Calculated properties

Calculations on Ag2O3 in Fdd2 with vdW-DF2 yield a computed band gap of 0.17 eV. Calculations on SiSe in Cmc21 with rev-vdW-DF2 yield a computed band gap of 0.68 eV. Calculations on In2SnTeO8 in Cmmm (at 2 gigapascals) with r2SCANh yield a computed band gap of 2.48 eV. With HSE, we obtain for L12 CrPt3 in Pm-3m (+1.5% biaxial strain in the (001) plane, other dimensions held) a computed band gap of 0.00 eV. With HSEsol, we obtain for BaCaBi2O4I2 in Amm2 (biaxially strained by +2% in the (001) plane) a computed band gap of 3.65 eV. With vdW-DF3-opt2, we obtain for Pd5Sn in R32 a computed band gap of 0.00 eV. Calculations on GaSiO3 in P-31m (+0.75% shear strain between [0001] and [11-20]) with GGA-PBEsol yield a computed band gap of 3.75 eV. With HSE12s, we obtain for CdI2-type VTe2 (biaxially strained by -3% in the (0001) plane) a computed band gap of 0.00 eV. Calculations on Te2O3F2 in P-1 (+2% biaxial strain in (001), no Poisson relaxation) with rev-vdW-DF2 yield a computed band gap of 3.43 eV. Calculations on AlN in F-43m (shear strain of +2.4% between the [001] and [110] directions) with HSE yield a computed band gap of 4.44 eV. Experimentally, unstrained AlN (zinc blende, F-43m) has a band gap of 5.34 eV (indirect). Calculations on NbPtAg4 in F-43m (fixed NbPtCu4 cell) with HSE yield a computed band gap of 0.00 eV. Calculations on Ba2Bi2O2TeS2 in C2/m with GGA-PBEsol yield a computed band gap of 1.48 eV.